crystal & system & functional & remark & √(C$_{33}$^D/ρ) [km/s] \\
\hline
w-GaN:B with B at 16.7% of cation sites & (0001) thin film under 0% biaxial strain, one quasirandom Ga$_{40}$B$_8$N$_{48}$ supercell & LDA & not checked against measurements & 7.20 \\
w-Al$_{0.75}$Sc$_{0.25}$N:B with B at 8.33% of cation sites & (0001) thin film under +2% biaxial strain, one quasirandom Al$_{32}$Sc$_{12}$B$_4$N$_{48}$ supercell & r²SCAN & not checked against measurements & 9.04 \\
wurtzite GaN with 6.25% Mg and 2.08% Mo on the cation sublattice & no applied stress, one SQS realization with cell contents Ga$_{44}$Mg$_3$MoN$_{48}$ & r2SCAN+rVV10 & not checked against measurements & 7.92 \\
wurtzite AlN & (0001) film at +1% biaxial strain & r2SCAN+rVV10 & not checked against measurements & 10.97 \\
wurtzite AlN with Ga on 8.33% of the cation sites and Gd on 8.33% of the cation sites & stress-free, one quasi-random Al40Ga4Gd4N48 cell & r2SCAN+rVV10 & - & 9.32 \\
wurtzite GaN with Sc on 25% of the cation sites & (0001) film at +2% biaxial strain, one quasi-random Ga36Sc12N48 cell & r2SCAN+rVV10 & not checked against measurements & 7.09 \\
wurtzite GaN with 12.5% Li and 25% Zr on the cation sublattice & no applied stress, one SQS realization with cell contents Ga$_{30}$Zr$_{12}$Li$_6$N$_{48}$ & HSE06 & not checked against measurements & 6.19 \\
wurtzite GaN doped with Sc (33.3% of all cation sites), with the dopants restricted to alternating c-planes & relaxed lattice, Ga$_{32}$Sc$_{16}$N$_{48}$ simulation cell & r²SCAN & not checked against measurements & 7.37 \\
Mg/Hf co-substituted wurtzite-type AlN with cation fractions x_Mg = 12.5% and x_Hf = 12.5% and the dopants fully segregated to every second cation plane normal to [0001] & relaxed lattice, Al$_{36}$Mg$_6$Hf$_6$N$_{48}$ simulation cell & PBEsol & - & 8.23 \\
wurtzite Al$_{0.67}$Sc$_{0.33}$N with 4.17% Ca and 4.17% Si on the cation sublattice & no applied stress, one SQS realization with cell contents Al$_{28}$Sc$_{16}$Si$_2$Ca$_2$N$_{48}$ & HSE06 & - & 8.73 \\
w-Al$_{0.83}$Sc$_{0.17}$N:La with La at 16.7% of cation sites & no applied stress, one SQS realization with cell contents Al$_{32}$Sc$_8$La$_8$N$_{48}$ & LDA & - & 7.64 \\
w-GaN:In with In at 16.7% of cation sites & no applied stress, one SQS realization with cell contents Ga$_{40}$In$_8$N$_{48}$ & HSE06 & not checked against measurements & 7.65 \\
wurtzite-phase Al$_{0.67}$Sc$_{0.33}$N in which 2.08% vacancies on the cation sublattice are compensated by 2.08% vacancies on the nitrogen sublattice & no applied stress, one SQS realization with cell contents Al$_{31}$Sc$_{16}$N$_{47}$ & HSE06 & - & 8.46 \\
wurtzite AlN with 8.33% Sr and 8.33% Ge on the cation sublattice & no applied stress, one SQS realization with cell contents Al$_{40}$Sr$_4$Ge$_4$N$_{48}$ & PBEsol & - & 9.37 \\
wurtzite GaN with Sc on 8.33% of the cation sites & (0001) film at -1% biaxial strain, one quasi-random Ga44Sc4N48 cell & PBEsol & not checked against measurements & 7.81 \\
w-Al$_{0.75}$Sc$_{0.25}$N:Ga with Ga at 25% of cation sites & no applied stress, one SQS realization with cell contents Al$_{24}$Sc$_{12}$Ga$_{12}$N$_{48}$ & PBEsol & - & 8.28 \\
wurtzite BeO with Mg on 41.7% of the cation sites & stress-free, one quasi-random Be28Mg20O48 cell & LDA & not checked against measurements & 9.48 \\
wurtzite Al0.67Sc0.33N with B on 8.33% of the cation sites & stress-free, one quasi-random Al28Sc16B4N48 cell & LDA & - & 7.92 \\
w-AlN:In with In at 16.7% of cation sites & (0001) thin film under +1% biaxial strain, one quasirandom Al$_{40}$In$_8$N$_{48}$ supercell & LDA & not checked against measurements & 9.26 \\
wurtzite GaN with 4.17% Ca and 4.17% Si on the cation sublattice & no applied stress, one SQS realization with cell contents Ga$_{44}$Ca$_2$Si$_2$N$_{48}$ & r2SCAN+rVV10 & not checked against measurements & 8.08 \\
wurtzite ZnO with 8.33% Li and 8.33% Al on the cation sublattice & no applied stress, one SQS realization with cell contents Zn$_{40}$Li$_4$Al$_4$O$_{48}$ & HSE06 & not checked against measurements & 6.21 \\
wurtzite AlN with Mg on 25% of the cation sites and W on 8.33% of the cation sites & stress-free, one quasi-random Al32Mg12W4N48 cell & r2SCAN+rVV10 & - & 8.42 \\
w-Al$_{0.67}$Sc$_{0.33}$N:Y with Y at 16.7% of cation sites & no applied stress, one SQS realization with cell contents Al$_{24}$Sc$_{16}$Y$_8$N$_{48}$ & r²SCAN & - & 7.77 \\
wurtzite AlN with 8.33% Ca and 8.33% Hf on the cation sublattice & (0001) thin film under +1% biaxial strain, one quasirandom Al$_{40}$Ca$_4$Hf$_4$N$_{48}$ supercell & r2SCAN+rVV10 & not checked against measurements & 8.73 \\